Task: estimate the transition-state theory on optB88-vdW//r²SCAN+rVV10 result for MoO2Cl2 adsorbed on a full inhibitor layer of CF3COOH (bound by CF3COOH → C2OF3* + O* + ½ H2; 3.9 per nm²), less one molecule per cell, on clean molybdenum (110) surface (1.54 nm² periodic slab model) (remark: not checked against measurements; with estimated vibrations).
Answer: Ea(molecular desorption, 400 °C) in the Arrhenius rate law 1.85 eV, base-10 logarithm of the rate constant for desorption of the intact molecule in s⁻¹ at 250 °C 0.3, base-10 logarithm of the rate constant for desorption of the intact molecule in s⁻¹ at 400 °C 4.4 and base-10 logarithm of the rate constant for desorption of the intact molecule in s⁻¹ at 550 °C 6.8

Task: estimate the HSE06 result for W-on-Hf substitutional defect near the amorphous HfO2/amorphous InGa3Zn2O8 heterointerface (distance to interface 2 = 0.6 Å, in a-HfO2, O coordination number 6) (remark: one site in one model; this method missed its lab check).
Answer: a_iso (183W, atom with the most spin, q = 0) -111.1 MHz